Computed values

## low-density a-InGaZnO₄ (ρ = 5.24 g/cm³), H atom (of a hydroxyl; nearest O at 0.967 and 2.70 Å; its O has Ga at 1.93 Å (which has 4 O), In at 2.36 Å (6 O), Zn at 2.44 Å (5 O)) at interstitial H (charge +1; as a hydroxyl; nearest metals Ga at 2.5 Å, Zn at 2.7 Å, In at 2.9 Å, Ga at 3.0 Å and In at 3.0 Å)
HSE06 on r2SCAN geometries results
remark: such values missed their lab check, which had only other elements; a learned potential made the glass
C_Q(²H): 0.303 MHz
EFG asymmetry parameter η: 0.02